Computed values

ThMn4Al8 in I4/mmm by r²SCAN, for the best-conducting or the mean polarisation (remark: above a zero of ε1 at 0.38 eV that is too damped to count) => first plasmon energy Ep (best-conducting or mean polarisation) 16.46 eV
YZr4N6 in C2/m, no. 12 by r²SCAN, for the best-conducting or the mean polarisation => first plasmon energy Ep (best-conducting or mean polarisation) 1.42 eV
La2MgN2 in I4/mmm, no. 139 by r²SCAN, for the best-conducting or the mean polarisation (remark: above a zero of ε1 at 2.78 eV that is too damped to count) => first plasmon energy Ep (best-conducting or mean polarisation) 9.55 eV
Rh2HfSi in Fm-3m, no. 225 by r²SCAN, for the best-conducting or the mean polarisation (remark: above a zero of ε1 at 0.95 eV that is too damped to count) => first plasmon energy Ep (best-conducting or mean polarisation) 15.98 eV
Sc4Os7Ge6 in Im-3m, no. 229 by r²SCAN, for the best-conducting or the mean polarisation (remark: above a zero of ε1 at 0.72 eV that is too damped to count) => first plasmon energy Ep (best-conducting or mean polarisation) 22.13 eV
Y2In2Se5 in P-3m1, no. 164 by r²SCAN+rVV10, for the best-conducting or the mean polarisation (remark: above a zero of ε1 at 0.47 eV that is too damped to count) => first plasmon energy Ep (best-conducting or mean polarisation) 1.11 eV
Sc5NiPb3 in P63/mcm, no. 193 by r²SCAN, for the best-conducting or the mean polarisation (remark: above a zero of ε1 at 0.85 eV that is too damped to count) => first plasmon energy Ep (best-conducting or mean polarisation) 13.67 eV
Ti4CO in I41md by r²SCAN, for the best-conducting or the mean polarisation (remark: above a zero of ε1 at 1.48 eV that is too damped to count) => first plasmon energy Ep (best-conducting or mean polarisation) 15.71 eV
Sr2Rh3Ga in R-3m, no. 166, wavelength: 1000, thickness: 10 by r²SCAN, for the best-conducting or the mean polarisation (remark: above a zero of ε1 at 1.28 eV that is too damped to count) => first plasmon energy Ep (best-conducting or mean polarisation) 9.88 eV
ScTiN2 in R-3m, no. 166 by r²SCAN, for the best-conducting or the mean polarisation => first plasmon energy Ep (best-conducting or mean polarisation) 1.98 eV
Zr5VSb2 in I4/mcm, no. 140 by r²SCAN, for the best-conducting or the mean polarisation (remark: above a zero of ε1 at 2.26 eV that is too damped to count) => first plasmon energy Ep (best-conducting or mean polarisation) 17.40 eV
Ag3ZnIn in P213, no. 198 by r²SCAN, for the best-conducting or the mean polarisation => first plasmon energy Ep (best-conducting or mean polarisation) 8.45 eV
HfTaPt6 in P63/mmc, no. 194 by r²SCAN, for the best-conducting or the mean polarisation (remark: above a zero of ε1 at 0.36 eV that is too damped to count) => first plasmon energy Ep (best-conducting or mean polarisation) 13.94 eV
Co2Ge in Pnma by r²SCAN, for the best-conducting or the mean polarisation (remark: above a zero of ε1 at 1.22 eV that is too damped to count) => first plasmon energy Ep (best-conducting or mean polarisation) 21.42 eV
Mg4Pt2GaGe in P4/mmm by r²SCAN, for the best-conducting or the mean polarisation => first plasmon energy Ep (best-conducting or mean polarisation) 15.70 eV
BiSc4Te3 in I4/mmm, no. 139 by r²SCAN, for the best-conducting or the mean polarisation (remark: above a zero of ε1 at 1.39 eV that is too damped to count) => first plasmon energy Ep (best-conducting or mean polarisation) 16.21 eV